Computed values

MnSc$_{2}$GeSi (C2/m) by r2SCAN → maximum ρλ over the transport axes 75.6 ×10⁻¹⁶ Ω m²
FeW$_{8}$ (I4/mmm) by r2SCAN → maximum ρλ over the transport axes 21.8 ×10⁻¹⁶ Ω m²
TaSe2 (P-6m2) by r²SCAN+rVV10 → maximum ρλ over the transport axes 164 ×10⁻¹⁶ Ω m², spin polarisation of the current 15 %
Sn$_{2}$MnTeO$_{8}$ (Cmmm) by r²SCAN+U → maximum ρλ over the transport axes 165 ×10⁻¹⁶ Ω m²